Computed values

With PBEsol, we obtain for diffusion of the pair of substitutional S and a vacancy on Cu sites along the (211) twin boundary in θ-CuAl2 (remark: not checked against measurements; the defect's lowest form includes an antisite, and might come apart) an E_segr vs the same defect in bulk CuAl2 (<0 = bound) of -0.78 eV.